1. BaHfS₃ [No. 167], (101̄0) face, 8.1 Å film: HSEsol calculated band-gap energy 2.8 eV
2. TlFeBr₃ [No. 62], (001) face, 7.5 Å film: HSE06 hybrid DFT nearest-neighbor distance averaged over all atoms 2.699 Å, extent of the slab's atomic coordinates along the surface normal 6.122 Å, min. internuclear distance 2.522 Å